Calculated properties

1. cubic antiperovskite Ca₃GeO (space group Pm3̄m, cubic), Ca-site Ba, 1 in every 21 substituted: DFT (r2SCAN) cell length a 4.744 Å, average of the 2 shortest interatomic distances from the doping site 2.592 Å, relative change in volume per atom 2.539 %
2. Ga₄AlAsSb₄ (space group Cm, monoclinic), neutral Ga monovacancy (site 4 of 4), simulation box of 30 atoms: DFT (r2SCAN) mean outward displacement of first-shell atoms from the defect site -0.299 Å, maximum host-atom displacement 0.328 Å
3. Co₂ZrSi₂ (space group I4/mmm, tetragonal), Co-site Al, 1 in every 10 substituted: r²SCAN+rVV10 electronic density of states near the Fermi level (within about 0.4 eV) 0.499 states/eV per atom
4. Sr2SeBr2 (space group R-3m): rVV10 V/N 34.2 Å³ per atom
5. NbV₅Fe₂ (space group I4/mmm, tetragonal): OFR2 calculated band gap Eg 0.00 eV
6. CsRbNb₂N₄ (space group F4̄3m, cubic): hybrid DFT (HSE06) longitudinal wave speed cL in a polycrystal 5.824 km/s, transverse elastic wave velocity in the polycrystal 2.703 km/s, ΘD (elastic) 325.6 K
7. Pt2Cu3 (space group C2/m), neutral Pt vacancy, 30-atom cell: hybrid DFT (HSE06) electronic density of states near the Fermi level (within about 0.4 eV) 0.314 states/eV per atom
8. SrNiH₆ (112̄0) surface (space group R3̄m, rhombohedral), film thickness 11.6 Å: r²SCAN+rVV10 ionisation energy 5.82 eV
9. MgAl2Se4 (space group I-42m): AM05 electron effective mass m* 0.18 m₀
10. ScZr₄N (space group P1̄, triclinic), neutral N monovacancy, simulation box of 36 atoms: DFT (r2SCAN) electronic density of states near the Fermi level (within about 0.4 eV) 0.912 states/eV per atom
11. SnSTe (space group I4₁md, tetragonal), Te-site Se, 1 in every 8 substituted: AM05 electronic density of states near the Fermi level (within about 0.4 eV) 0.342 states/eV per atom
12. Ru2Al3 (space group I4/mmm): r²SCAN+D3(BJ)+SOC electronic density of states near the Fermi level (within about 0.4 eV) 0.292 states/eV per atom